Simulation summary

According to DFT-r2SCAN, a Hᵢ⁰ center in LaCaN₄ [C2, #5] (24-atom supercell) has a maximum change in position of a host atom of 0.171 angstrom.
At the r2SCAN+SOC level, Ag₃Pt₂(101) surface [I4/mmm, #139] (11.0 Å thin film) shows a calculated band gap of 0.0 eV.
At the DFT-PBEsol level, I substituting for S in Sc4PSe2S [P2/m] (1 in 4) shows a N(E) within ~0.4 eV of EF of 0.479 states/eV per atom.
At the PET-OMat-S (machine-learned potential) level, a neutral Ag interstitial in Ca2Ag3AlSn4 [P-4m2] (30-atom cell, from the pure elements) shows an E_f of 1.0 eV.
At the DFT-r2SCAN level, the (010) surface of LaCO [C2/m] (4.0 Å film) shows a CBM depth below vacuum of 1.2 eV.
According to DFT-r2SCAN, a Mg_Ti center (12-fold site) in Ga₂CuTi₆ [P6̄2m, #189] (substitution level 1/18) has a N(E) within ~0.4 eV of EF of 1.003 states/eV per atom.
According to MS0, Ag₃Au₂Mg₂(100) surface [C2/m, #12] (8.8 Å thin film) has a N(E) within ~0.2 eV of EF of 0.290 states/eV per atom.
According to HISS, Zn₂HgSSe₂(010) surface [Imm2, #44] (6.1 Å thin film) has a calculated smallest valence-to-conduction band gap at the same k-point of 2.401 eV.